According to HSE06+D3(BJ), F2 O1 Te1 (P1) has a computed band gap E$_{g}$ of 4.7 eV.